Simulation summary

An added Al atom (bonded to 1 O at 1.93 Å and 8 Mo at 2.71 to 3.14 Å; in the electrode's outer plane) at Al on Mo's site (in the electrode's outer plane) in a stack of m-HfO2(010) sandwiched by Mo(110) electrodes was studied in PBEsol ΔSCF on r2SCAN geometries (remark: atoms' shifts narrowly missed their lab check; one small model of the interface; the oxide's binding energies are probably too high), where its Al 2p BE (vs. EF, calibrated to one measured line) equals 73.17 eV. Zr-substituted perovskite PbTiO3 (4 Zr on Ti sites per 8 formula units) (one SQS, stress-free, space group Cc, pseudocubic axes a ≤ b ≤ c, single domain at 0 K and fixed strain) was studied in LDA (remark: the same calculation in r2SCAN+rVV10 missed its lab check; the cell is polar, so this may be a frozen ferroelectric's response), where its lowest principal static dielectric constant equals 45.5, its middle eigenvalue of the static dielectric tensor equals 99.8 and its static relative permittivity εr (maximum principal value) equals 146. Al on Si's site near Si on Co's site in CoSi2 [Fm-3m, no. 225] was studied in LAK + defect scattering theory (remark: not checked against measurements), where its specific residual resistivity (dilute limit) equals 7.20 μΩ cm per at.%. Within HISS, an O vacancy near the SiO2 interface on the polar faces of 4H-SiC (model 3) (5.6 Å into the amorphous SiO2 from interface 1, the Si face, (0001), of 4H-SiC against SiO2, total charge 0, reaction: Si-Si + H2 → Si-H + H-Si) (remark: one path at one site in one model; may include a change elsewhere in the stack; not checked against measurements) is found to have a forward energy barrier of 1.95 eV, a backward barrier of 3.73 eV and an energy of the final state relative to the initial state of -1.78 eV. An O vacancy holding one H (charge 0; as H on metal; the missing O was bonded to 1 In and 2 Zn; nearest metals Zn at 1.6 Å, In at 2.1 Å, Zn at 2.3 Å, In at 2.9 Å and Zn at 3.4 Å) in amorphous oxide of In and Zn in the atomic ratio 1:1 was studied in r2SCAN (remark: not checked against measurements; a learned potential made the glass; this form is never the stable one in HSE06), where its root-mean-square width of the entire electron spin resonance spectrum arising from indium, gallium and hydrogen hyperfine interactions equals 280.6 mT, its RMS field spread σB of the whole In, Ga and H EPR hyperfine pattern about its center of gravity (largest single-nucleus contribution excluded) equals 23.3 mT and its spin participation number divided by the number of atoms in the cell (N ≈ 160) equals 0.053. the reaction SiN(CH3)2* + H* → HN(CH3)2* + Si* on Ni/Si-terminated NiSi(010) (axes b < a < c) was studied in harmonic transition-state theory on optB88-vdW//rev-vdW-DF2 (remark: the same calculation in rev-vdW-DF2 missed its lab check on barriers; the saddle is only one stage's, and another may be higher; DFT didn't follow the whole path), where its 200 °C forward rate constant per site at unit coverages, log10(k/s⁻¹) equals -3.2, its 300 °C forward rate constant per site at unit coverages, log10(k/s⁻¹) equals -0.3, its 400 °C forward rate constant per site at unit coverages, log10(k/s⁻¹) equals 1.8 and its 300 °C reverse rate constant per site at unit coverages, log10(k/s⁻¹) equals 3.3. Within CCSD(T)//ωB97X-D3(BJ), gaseous BH2(NiPr2) (name: (diisopropylamino)borane) is found to have an ionisation energy (vertical) of 9.22 eV. Within PBEsol ΔSCF on r2SCAN+rVV10 geometries, a surface N atom (bonded to H and 2 Si; 0.3 Å below the adsorbate-free surface's top heavy atom) beside reacted Pt(MeCp)Me3 (split into C9H15Pt (on N and Si) and H (on N)) on bare β-Si3N4 (0001) surface (adsorbed at an areal density of 0.67/nm²) (remark: its lab check passed, but had no case like this; the surface is metastable, as it has a lower form; other products may be lower) is found to have a BE(N 1s) relative to E_vac of the surface prior to adsorption (single-line experimental calibration) of 403.64 eV and a N 1s core-level shift with respect to the substrate line of 0.83 eV. [Ce(P2O7)(H2O)6]⁻ dissolved in water (square antiprismatic, doublet, ligand bound by 2 phosphoryl O; ligand, in any protonation state: pyrophosphate) was studied in B3LYP-D4/C-PCM with 12 explicit outer waters, where its mean length of the Ce–O bonds to the ligand's phosphoryl donors equals 2.438 angstrom, its mean Ce–O(H2O) bond length equals 2.613 angstrom, its no. of H-bonds donated to outer H₂O equals 9 and its nHB accepted from outer-shell waters equals 9. Within r2SCAN+rVV10, a freestanding Hf0.5Zr0.5O2 membrane with (001) faces and 6 cation layers, derived from the polar oIII polymorph (Pca2_1) (polar axis c, Hf and Zr in alternate planes, with 2 × (O replaced by NH) on each face per 26 Å² cell, faces named by its polarization as cut) (remark: not checked against measurements; the film left that phase as it relaxed, and what it became depends on the search) is found to have a relative change in interlayer spacing from the bulk value for cation layers 1 and 2 (layer 1 at the positive face of the polarisation) of -0.8 % and a relative change in interlayer spacing from the bulk value for cation layers 5 and 6 (layer 1 at the positive face of the polarisation) of -0.9 %. Within HSE06, charge-compensated Al/Gd co-doped polar orthorhombic Hf0.5Zr0.5O2 (Pca2_1) with Al on 3.12% and Gd on 3.12% of cation sites and vacancies on 1.56% of O sites (zero stress, one Hf15Zr15AlGdO63 special quasirandom structure (SQS)) (remark: not checked against measurements; 4f levels left out) is found to have a calculated band gap (counting any defect levels) of 5.36 eV. Within ωB97M-V//ωB97X-D3(BJ), the gas-phase dissociation Sb(OH)(OiPr)2⁻ → Sb(OH)(OiPr)⁻ + OiPr (remark: not checked against measurements) is found to have an energy of dissociation at 0 K of 2.54 eV.